## the reaction H2O* → OH* + H* on Ru(0001) precovered with 9.8 CO per nm², 1.02 nm² cell
harmonic transition-state theory on RPBE//rev-vdW-DF2 results
remark: any barrier to entering the layer is left out
log10 of the reactive sticking probability at 300 °C, assuming no blocking by the layer: -12.3

## reaction Ir(EtCp)(chd)* → Ir(cyclo[CH2CHCHCHCHCH])(EtCp)* + H* on Ir(111) precovered with 3.7 NH per nm², 1.61 nm² cell, chd: 1,3-cyclohexadiene
harmonic transition-state theory on optB88-vdW//rev-vdW-DF2 results
remark: the same calculation in rev-vdW-DF2 missed its lab check on clean surfaces' barriers; the layer has a lower arrangement that the search missed; the search may have missed a lower arrangement of the layer; any barrier to entering the layer is left out; may be too fast, as any rise to the separated fragments isn't counted
log10 of the reactive sticking probability at 300 °C, assuming no blocking by the layer: -3.3